Computed values

1. gaseous AsS, name: arsenic monosulfide: ωB97X-D3(BJ) arsenic–sulfur distance 1.995 Å